melt-quenched amorphous Si₁₀B₂₀N₃₀H₄₀ (2.261 g/cc) by r2SCAN+rVV10 (remark: a learned potential made the glass) → average B Born effective charge Z* 1.72 e, average H Born effective charge Z* -0.08 e, average N Born effective charge Z* -2.00 e, average Si Born effective charge Z* 2.88 e
melt-quenched amorphous Hf₀.₅₁Y₀.₂₈Al₀.₂₁O₀.₇₅₃N₀.₆₆₈ by r2SCAN+rVV10 (remark: a learned potential made the glass) → harmonic c_V at 100 K 0.132 J/g·K, harmonic c_V at 150 K 0.196 J/g·K, harmonic c_V at 200 K 0.247 J/g·K, harmonic c_V at 250 K 0.286 J/g·K, harmonic c_V at 300 K 0.315 J/g·K, harmonic c_V at 400 K 0.353 J/g·K